{"formula": "PdNiGeSi", "sg": "Pmc2₁, orthorhombic", "case": "ε_[100] = -2.4%, uniaxial", "xc": "PET-OMat-S (machine-learned potential)", "volume [Å³ per atom]": 14.3}